Hf4RhCu (P4/mmm), neutral Cu vacancy, 24-atom cell; r²SCAN+SOC; DOS near E$_F$ (about ±0.4 eV): 0.733 states/eV per atom
Pt$_4$Au$_5$ (I4/mmm); r2SCAN; DOS near E$_F$ (about ±0.4 eV): 0.732 states/eV per atom
Au2Cu2Sn3Bi (P3m1), neutral C interstitial, 32-atom cell; HISS; DOS near E$_F$ (about ±0.4 eV): 0.321 states/eV per atom
ScPt$_7$ (Fm$\bar{3}$m), neutral platinum vacancy (next to 12 Pt), 32-atom host supercell; PBEsol; DOS near E$_F$ (about ±0.4 eV): 1.029 states/eV per atom
Li$_4$Rh$_2$AlGa (P$\bar{4}$m2); r2SCAN; DOS near E$_F$ (about ±0.4 eV): 0.289 states/eV per atom; excess enthalpy over a mechanical mixture of F$\bar{4}$3m Li$_2$RhGa and F$\bar{4}$3m Li$_2$RhAl: -1.350 meV atom⁻¹
SrCa3Mg (Pm-3m); SCAN+rVV10; DOS near E$_F$ (about ±0.4 eV): 1.015 states/eV per atom
Co$_2$AuCu$_3$Sn$_6$ (P312); MS0; DOS near E$_F$ (about ±0.4 eV): 0.423 states/eV per atom
Ti$_2$Ir$_2$Au (P4/mbm), neutral iridium interstitial, 30-atom host supercell; HSE06; DOS near E$_F$ (about ±0.4 eV): 0.384 states/eV per atom
Ba3Rh2O7 (I4/mmm), neutral Ba vacancy (12-fold site), 24-atom cell; PBEsol; DOS near E$_F$ (about ±0.4 eV): 0.644 states/eV per atom; spin polarization P close to the Fermi level: -19.42 %; net spin magnetisation per cell: 5.431 Bohr magnetons; largest on-site spin moment: 0.655 Bohr magnetons
HfCoNiIn (F$\bar{4}$3m); HSE12s; DOS near E$_F$ (about ±0.4 eV): 0.184 states/eV per atom; spin polarization P close to the Fermi level: 44.09 %; largest on-site spin moment: 1.871 Bohr magnetons
ordered Sr$_{0.75}$Ca$_{0.25}$Zn (P4/mmm), hafnium-on-calcium substitution, site fraction 1/4; r2SCAN; DOS near E$_F$ (about ±0.4 eV): 0.656 states/eV per atom
BaLa$_5$Sb$_6$ (C2/m); PBEsol; DOS near E$_F$ (about ±0.4 eV): 0.542 states/eV per atom; Hill shear modulus: 22.45 GPa; modulus of elasticity (Hill average): 58.75 GPa; Voigt-Reuss-Hill Poisson ratio ν$_{VRH}$: 0.308; longitudinal sound velocity v$_l$ (polycrystalline): 3.609 km s⁻¹; polycrystalline transverse sound velocity: 1.900 km s⁻¹